Crystal  Symmetry  Method  Volume per atom [Å³ per atom]
cubic HgLi2Sn  F-43m, cubic  AM05  19.1